According to B3LYP-D4/C-PCM, the first intermediate in the aqueous cleavage of the Si-C bond of SiF3-CH2CH2SiH3 (a cluster model of SiC or SiCO) by HF2⁻ (3 further explicit waters, etchant at 1 mol/L, associative path; at this point: adduct) has a Si-C distance (bond to the leaving group) of 1.870 Å.
According to B3LYP-D4/C-PCM, the first transition state in the aqueous cleavage of the Si-C bond of Si(OSiH3)2(OH)-CH3 (a cluster model of a low-k organosilicate) by water (helped by NH3) (3 further explicit waters, etchant at 1 mol/L, associative path; at this point: Si-O forms and H transfer) has a Si-C distance (bond to the leaving group) of 1.870 Å, a magnitude of the imaginary frequency of 625 cm-1, a Si-O distance (forming bond) of 1.962 Å and an angle between the forming bond and the bond to the leaving group of 88 degrees.
According to B3LYP-D4/C-PCM, the second transition state in the aqueous cleavage of the Si-C bond of SiF3-CH2SiH3 (a cluster model of SiC or SiCO) by NH2O⁻ (3 further explicit waters, etchant at 1 mol/L, associative path; at this point: Si-O forms) has a Si-C distance (bond to the leaving group) of 1.877 Å, a magnitude of the imaginary frequency of 123 cm-1, a Si-O distance (forming bond) of 2.507 Å and an angle between the forming bond and the bond to the leaving group of 180 degrees.
According to B3LYP-D4/C-PCM, the transition state in the aqueous cleavage of the Si-C bond of Si(OH)3-CH3 (a cluster model of a low-k organosilicate) by water (2 further explicit waters, in pure water, direct path with no adduct; at this point: Si-O forms, Si-C breaks and 3 H transfers) has a Si-C distance (bond to the leaving group) of 2.072 Å, a magnitude of the imaginary frequency of 1313 cm-1, a Si-O distance (forming bond) of 1.762 Å and an angle between the forming bond and the bond to the leaving group of 88 degrees.
At the ωB97X-D3(BJ) level, the gas-phase ligand exchange Si(OCH3)4 + Zn(C2H5)2 → Si(CH2CH3)(OCH3)3 + Zn(C2H5)(CH3O) shows a Si-C distance (new bond in the first product) of 1.85 Å, a Si-C Mayer bond order (new bond in the first product) of 1.12, a Hirshfeld charge on the Si in the first product of 0.51 e, a Zn-O distance (new bond in the second product) of 1.78 Å, a Zn-O Mayer bond order (new bond in the second product) of 0.90 and a Hirshfeld charge on the Zn in the second product of 0.55 e.